Computed values

Within r²SCAN+rVV10 on rescaled r²SCAN geometries, one Br atom captured by the Al monovacancy in RhAl (rhodium aluminide) in Pm-3m, #221 (bromine with 8 Rh and 6 Al in its coordination shell) (remark: not checked against measurements; the small cell strains the interstitial, raising its energy) is found to have a binding energy of interstitial Br to the vacancy (positive if they attract, without zero-point energy) of 5.95 eV and a binding energy of interstitial Br to the vacancy (positive if they attract, with zero-point energy from r2SCAN) of 5.97 eV.